{"compound": "CH2CHCCH2O adsorbed on Ru(10-15)", "method": "rev-vdW-DF2", "smallest bond length between C of the adsorbate and Ru of the surface [Å]": 2.10, "smallest bond length between O of the adsorbate and Ru of the surface [Å]": 2.06, "d_max(C-C) within the adsorbate [Å]": 1.51, "C–O bond length in the adsorbate [Å]": 1.43}
{"compound": "CH3C(CH2)C(CH2)CH2 adsorbate on Ru/Si-terminated RuSi(110) in the CsCl structure", "method": "rev-vdW-DF2", "smallest bond length between C of the adsorbate and Ru of the surface [Å]": 2.26, "smallest bond length between C of the adsorbate and Si of the surface [Å]": 1.95, "d_max(C-C) within the adsorbate [Å]": 1.51}